Li2HfF6 in P-31m, (10-10) surface, 4.3 Å film | r2SCAN meta-GGA | ionisation energy 9.14 eV
(110)-oriented 3C-SiC surface, slab thickness 9.3 Å, H-passivated | DFT (PBEsol) | ionisation energy 5.07 eV